Simulation summary

Compound	System	Functional	Remark	Reaction enthalpy at 298 K [eV]
reaction TiBr4(gas) + 4 SiH2I2(gas) ⟶ TiSi2(solid) + 2 SiI2(gas) + 4 HBr(gas) + 4 HI(gas)	-	ωB97M(2) with measured sublimation enthalpies and rev-vdW-DF2's formation energy of the solid	the same calculation in ωB97M-V missed its lab check	7.85
reaction Rh(cod)Cp(g) + 69/2 H2O2(g) → Rh(s) + 13 CO2(g) + 43 H2O(g)	cod: 1,5-cyclooctadiene	ωB97M-V with measured sublimation enthalpies	this method missed its lab check	-113.20
reaction 5 Ni(CH2CHCH2)2(g) + 3/2 [AlCl3]2(g) → Ni5Al3(s) + 11/2 C2H4(g) + 19/2 C2H2(g) + 9 HCl(g)	-	CCSD(T) with measured sublimation enthalpies and rev-vdW-DF2's formation energy of the solid	-	23.50
reaction MoO2Cl2(g) + CH3OH(g) → Mo(s) + HCHO(g) + O2(g) + 2 HCl(g)	-	ωB97M(2) with measured sublimation enthalpies	the same calculation in ωB97M-V missed its lab check	5.70
reaction Ti(N(CH3)2)3Cp(g) + 3/2 [AlI3]2(g) + 11/2 H2(g) → Al3Ti(s) + 3 CH3NCH2(g) + 5/2 C2H4(g) + 9 HI(g)	-	ωB97M(2) with measured sublimation enthalpies and rev-vdW-DF2's formation energy of the solid	the same calculation in ωB97M-V missed its lab check	14.02
reaction Ti(N(CH3)2)4(g) + Al(CH3)3(g) → TiAl(s) + 4 HCN(g) + 1/2 H2(g) + 7 CH4(g)	-	ωB97M-V with measured sublimation enthalpies and rev-vdW-DF2's formation energy of the solid	this method missed its lab check	2.24
reaction Ru(CH3)Cp(CO)2(g) + 6 (CH3)2NNH2(g) → Ru(s) + 6 CH3NCH2(g) + 6 HCN(g) + 2 CO(g) + 10 H2(g)	-	ωB97M(2) with measured sublimation enthalpies	the same calculation in ωB97M-V missed its lab check	8.85
reaction AlH3(N(CH3)3)(g) + IrF6(g) → Ir(s) + AlF3(g) + N(CH3)3(g) + 3 HF(g)	-	ωB97M-V with measured sublimation enthalpies	this method missed its lab check	-11.17
the reaction Co(Me-amd)2(g) + 4/3 AlH(CH3)2(g) → CoAl(s) + 1/3 AlH2(Me-amd)(g) + 5/3 CH3CN(g) + 13/6 C2H4(g) + 5/3 HCN(g) + 25/6 H2(g)	Me-amd: N,N'-dimethylacetamidinate	ωB97M(2) with measured sublimation enthalpies and rev-vdW-DF2's formation energy of the solid	the same calculation in ωB97M-V missed its lab check	2.20
the reaction Ta(CH3)3Cl2(g) + 5 SiH2I2(g) → TaSi2(s) + 5/2 SiI4(g) + 1/2 SiCl2(g) + 3 H2(g) + 3 CH4(g) + HCl(g)	-	CCSD(T) with measured sublimation enthalpies and rev-vdW-DF2's formation energy of the solid	-	-2.90
reaction Ni(CH2CHCH2)Cp(g) + 1.089 AlH(CH3)2(g) → NiAl(s) + 0.08929 AlCp(g) + 1.946 CpH(g) + 11/4 H2(g)	-	ωB97M(2) with measured sublimation enthalpies and rev-vdW-DF2's formation energy of the solid	the same calculation in ωB97M-V missed its lab check	0.54
reaction [RuCl2(CO)3]2(g) + 5/3 Si3H8(g) → Ru2Si3(s) + 2 SiCl2(g) + 6 CO(g) + 20/3 H2(g)	-	ωB97M(2) with measured sublimation enthalpies and rev-vdW-DF2's formation energy of the solid	the same calculation in ωB97M-V missed its lab check	0.82
reaction Pt(acac)2(g) + 2 SiH3Cl(g) → PtSi(s) + 2 CH3C(O)CHCCH2(g) + SiCl2(g) + 2 H2(g) + 2 H2O(g)	acac: acetylacetonate	ωB97M(2) with measured sublimation enthalpies and rev-vdW-DF2's formation energy of the solid	the same calculation in ωB97M-V missed its lab check	1.98
the reaction NiCp2(g) + 2 SiH4(g) → NiSi2(s) + 2 CpH(g) + 3 H2(g)	-	ωB97M-V with measured sublimation enthalpies and rev-vdW-DF2's formation energy of the solid	this method missed its lab check	-2.13
reaction 3 Mo(PF3)6(g) + 4/3 SiH3Cl(g) → Mo3Si(s) + 1/3 SiCl4(g) + 18 PF3(g) + 2 H2(g)	-	ωB97M-V with measured sublimation enthalpies and rev-vdW-DF2's formation energy of the solid	this method missed its lab check	5.22
reaction RuCp2(g) + Al(CH3)3(g) + 1.265 H2(g) → RuAl(s) + 37/17 CpH(g) + 36/17 CH4(g)	-	CCSD(T) with measured sublimation enthalpies and rev-vdW-DF2's formation energy of the solid	-	-1.57
reaction 3 Rh(CH2CHCH2)3(g) + 8 SiH2I2(g) → Rh3Si4(s) + 4 SiI4(g) + 9 CH3CHCH2(g) + 7/2 H2(g)	-	CCSD(T) with measured sublimation enthalpies and rev-vdW-DF2's formation energy of the solid	-	-11.75
reaction Ru(acac)2(CO)2(g) + 8/3 SiH2I2(g) → RuSi(s) + SiI4(g) + 2 CH3CHO(g) + 4/3 CH3CCH(g) + 2/3 SiI2(g) + 4 CO(g) + 3 H2(g)	acac: acetylacetonate	CCSD(T) with measured sublimation enthalpies and rev-vdW-DF2's formation energy of the solid	-	5.27
reaction Co(iPr-dad)2(g) + SiHCl3(g) → CoSi(s) + 2 CH3CN(g) + C2H4(g) + 5 C2H2(g) + 2 H2(g) + 3 HCl(g) + 2 NH3(g)	iPr-dad: 1,4-diisopropyl-1,4-diazabutadiene	ωB97M-V with measured sublimation enthalpies and rev-vdW-DF2's formation energy of the solid	this method missed its lab check	14.59
reaction 3 IrCp(CO)2(g) + 5/3 Si3H8(g) → Ir3Si5(s) + 3 CpH(g) + 6 CO(g) + 31/6 H2(g)	-	CCSD(T) with measured sublimation enthalpies and rev-vdW-DF2's formation energy of the solid	-	-3.80
reaction NbCp(CO)4(g) + 16/3 SiH2Cl2(g) → NbSi2(s) + 10/3 SiHCl3(g) + 5/3 CH3CCH(g) + 4 CO(g) + 5/2 H2(g) + 2/3 HCl(g)	-	ωB97M-V with measured sublimation enthalpies and rev-vdW-DF2's formation energy of the solid	this method missed its lab check	2.19
reaction MoCl5(g) + 13/2 Si2Cl6(g) → MoSi2(s) + 11 SiCl4(g)	-	ωB97M-V with measured sublimation enthalpies and rev-vdW-DF2's formation energy of the solid	this method missed its lab check	-7.69
the reaction Ni(PF3)4(g) + SiH3N(CH3)2(g) → NiSi(s) + 4 PF3(g) + CH3NCH2(g) + 2 H2(g)	-	ωB97M(2) with measured sublimation enthalpies and rev-vdW-DF2's formation energy of the solid	the same calculation in ωB97M-V missed its lab check	3.95
reaction 2 Rh(acac)3(g) + 9 Al(CH3)3(g) → Rh2Al9(s) + 6 CH3CHCH2(g) + 6 C2H4(g) + 15/2 C2H2(g) + 12 CO(g) + 24 H2(g)	acac: acetylacetonate	ωB97M-V with measured sublimation enthalpies and rev-vdW-DF2's formation energy of the solid	this method missed its lab check	33.33
reaction 6 AlH3(N(CH3)3)(g) + 1/2 [ScI3]2(g) → Al3Sc(s) + 3 AlI(g) + 6 N(CH3)3(g) + 9 H2(g)	-	ωB97M(2) with measured sublimation enthalpies and rev-vdW-DF2's formation energy of the solid	the same calculation in ωB97M-V missed its lab check	5.48
reaction IrH(PF3)4(g) + 5/2 [Al(N(CH3)2)3]2(g) → IrAl(s) + 4 AlF3(g) + 15 CH3NCH2(g) + 2 H2(g) + 4 PH3(g)	-	ωB97M-V with measured sublimation enthalpies and rev-vdW-DF2's formation energy of the solid	this method missed its lab check	17.71
the reaction Ta(CH3O)5(g) + 3 Al(CH3)3(g) → Al3Ta(s) + 3/2 CH3OH(g) + 7/2 CO(g) + 9 CH4(g)	-	ωB97M-V with measured sublimation enthalpies and rev-vdW-DF2's formation energy of the solid	this method missed its lab check	1.00
the reaction 5 Nb(CH3)3Cl2(g) + 3/2 Si2Cl6(g) + 17 H2(g) → Nb5Si3(s) + 15 CH4(g) + 19 HCl(g)	-	CCSD(T) with measured sublimation enthalpies and rev-vdW-DF2's formation energy of the solid	-	-7.74
reaction of gaseous TiCl4 with 3 SiH2Cl2(g) to give solid TiSi, 2 SiCl2(g) and 6 HCl(g)	-	ωB97M(2) with measured sublimation enthalpies and rev-vdW-DF2's formation energy of the solid	the same calculation in ωB97M-V missed its lab check	6.99
the reaction 2 Ni(CH2CHCH2)Cp(g) + SiH4(g) → Ni2Si(s) + 2 CpH(g) + 2 CH3CHCH2(g)	-	ωB97M(2) with measured sublimation enthalpies and rev-vdW-DF2's formation energy of the solid	the same calculation in ωB97M-V missed its lab check	-0.95
reaction Rh(acac)(CO)2(g) + AlI3(g) + 1/2 H2(g) → RhAl(s) + CH3CCC(CH3)O(g) + 2 CO(g) + 3/2 I2(g) + H2O(g)	acac: acetylacetonate	CCSD(T) with measured sublimation enthalpies and rev-vdW-DF2's formation energy of the solid	-	3.19